Computed values

crystal & case & theory & remark & result \\
\hline
(100)-(2×1) Si0.5Ge0.5 with a single H on each dimer atom, after trading 0.8 H per nm² for I & reaction H(surface) + HI(g) → I(surface) + H2(g), 1.23 nm² cell & r2SCAN+rVV10 & this method missed its lab check on metals; one random arrangement of the alloy & ΔE_r averaged over coverage from 0 to this value -1.01 eV \\
(3 NH2 + 1 NH3) per 4 top Al atoms on AlN(0001) & tricarbonyl(1,3-cyclohexadiene)ruthenium adsorbed, 1.00 nm² cell, gas at 10 Pa & transition-state theory on HSE06-D3(BJ)//r2SCAN+rVV10 & not checked against measurements; the polar slab has an unscreened field & base-10 logarithm of the equilibrium fractional coverage of the intact adsorbate at 250 °C, without reactions -8.6 \\
H atom transfer from adsorbed CHC to the Si-terminated NbSi2(10-12) surface, leaving C2* & - & r2SCAN+rVV10//rev-vdW-DF2 & the same calculation in rev-vdW-DF2 missed its lab check & energy barrier for the surface reaction from the adsorbed initial state 1.78 eV \\
the Σ5 (310)[001] symmetric tilt grain boundary in bcc W & - & r2SCAN + Landauer transport & this method missed its lab check; may not be converged & Sharvin-corrected specific resistance 1.13 fΩ m²; mean electron reflection probability 49.6 %; G/A (Landauer) 0.4388 ×10¹⁵ S/m² \\
gaseous Me2O & name: dimethyl ether & binary-encounter-Bethe (BEB) theory on Hartree-Fock orbitals with an ωB97M-V threshold & not checked against measurements & total electron-impact ionization cross section Q_ion(12 eV) 0.189 Å²; total electron-impact ionization cross section Q_ion(15 eV) 0.607 Å²; total electron-impact ionization cross section Q_ion(20 eV) 1.96 Å²; total electron-impact ionization cross section Q_ion(30 eV) 4.34 Å²; total electron-impact ionization cross section Q_ion(50 eV) 6.56 Å²; total electron-impact ionization cross section Q_ion(70 eV) 7.19 Å² \\
amorphous In-Ga-Zn-O (In:Ga:Zn = 3:1:1) & O atom (neighbours Ga at 1.87 Å (which has 4 O), Zn at 1.99 Å (4 O), In at 2.14 Å (6 O), In at 2.54 Å (6 O)), defect-free, quenched sample 3, 1 eV broadening, energy scale calibrated to ZnO's measured peak & r2SCAN with a full core hole & such values missed their lab check; a learned potential made the glass & onset energy of the oxygen K-edge NEXAFS spectrum at the 0.25 Mb level 532.16 eV; intensity-weighted mean energy of the O K-edge absorption (528–548 eV) 538.63 eV; photon energy of the 1st of 3 absorption maxima at the oxygen K edge 534.0 eV; absorption peak position E_peak at the O K edge (peak 2 of 3) 538.6 eV; photon energy at the 3rd of 3 O K-edge absorption maxima 542.3 eV \\
Al(CH3CH(CH2)CH3)(CH2CHCH2) adsorbed on Al/Rh-terminated RhAl(110) & - & rev-vdW-DF2 & - & d_min(Al–Rh), adsorbate Al to surface Rh 2.55 Å; shortest aluminum-aluminum bond from adsorbate to surface 2.85 Å; d_min(C–Rh), adsorbate C to surface Rh 2.28 Å; r_max(Al–C), adsorbate-internal bonds 2.15 Å; d_max(C-C) within the adsorbate 1.54 Å \\
amorphous In-Ga-Zn-O (In:Ga:Zn = 2:1:1) & O atom (neighbours Ga at 1.81 Å (which has 3 O), In at 2.11 Å (5 O), In at 2.16 Å (7 O); 2.25 Å from the defect) at an O vacancy holding one H (charge 0; as H on metal; the missing O was bonded to 3 In and 1 Ga; nearest metals In at 1.8 Å, In at 2.4 Å, Ga at 2.5 Å, In at 3.5 Å and In at 3.6 Å) & LAK on r2SCAN geometries & a learned potential made the glass; this form is never the stable one in HSE06 & integrated s spin density within the atom's PAW sphere 0.005 electrons; n_p↑ − n_p↓ within the atomic PAW sphere 0.085 electrons \\